Computed values

## NaCl-type YSb
r2SCAN results
bulk modulus: 64 GPa
experiment: bulk modulus 66 GPa (NaCl type)

## rhombohedral NaInSe2 (R-3m)
r2SCAN results
energy of formation: -1.0 eV/atom

## β-ZrSi (Cmcm)
r2SCAN results
share of the positive part of the expansion at 300 K that modes with a negative Grüneisen parameter cancel, by r2SCAN: 0.00 %
mean linear thermal expansion at 300 K in the full quasi-harmonic approximation by r2SCAN: 7.7 10⁻⁶/K
experiment: ZrSi (phase not stated): linear thermal expansion coefficient 8.3 10⁻⁶/K

## NbMoGaC (P-3m1)
r2SCAN results
resistivity at 300 K of a square wire 8 nm wide in r2SCAN, with any correction for spin-orbit coupling: 32.3 μΩ cm
Drude lifetime of the electrons at 300 K in r2SCAN, with any correction for spin-orbit coupling: 7.4 fs
phonon-limited resistivity at 77 K by Ziman's formula in r2SCAN, with any correction for spin-orbit coupling: 4.27 μΩ cm
plasma energy in r2SCAN, with any correction for spin-orbit coupling: 4.40 eV
rise of the phonon-limited resistivity with temperature at 300 K in r2SCAN, with any correction for spin-orbit coupling: 0.403 % per K
ratio of the highest to the lowest resistivity by direction in r2SCAN, with any correction for spin-orbit coupling: 9.86

## KTaOBr4 (C2)
HSE06 results
computed least direct gap: 3.29 eV
computed band gap with spin-orbit coupling: 3.21 eV

## Y3HgS (Pnma)
r²SCAN with the coupling to phonons results
Sommerfeld coefficient γ in r2SCAN: 7.11 mJ/(mol K²)

## trigonal CaMgZnAs2(0001) surface (P3m1)
r²SCAN+rVV10 results
surface energy: 0.8 J/m2

## trigonal InGaTeO6 (P321), temperature: 300, mass of: Ga, mass: 52.0
Boltzmann equation in the hybrid HSE06, with Ga's mass set to 52 results
mean lattice thermal conductivity at 300 K by the Boltzmann equation in HSE06, with one element's mass changed: 8.74 W/(m K)
lattice thermal conductivity in its best direction at 300 K by the Boltzmann equation in HSE06, with one element's mass changed: 9.27 W/(m K)
lattice thermal conductivity in its worst direction at 300 K by the Boltzmann equation in HSE06, with one element's mass changed: 8.47 W/(m K)
ratio of the best direction's lattice thermal conductivity to the worst's at 300 K by the Boltzmann equation in HSE06, with one element's mass changed: 1.09
mean lattice thermal conductivity with one isotope of each element at 300 K by the Boltzmann equation in HSE06, with one element's mass changed: 8.82 W/(m K)
mean width of the phonons, as a share of their frequency, at 300 K by the Boltzmann equation in HSE06, with one element's mass changed: 1.33 %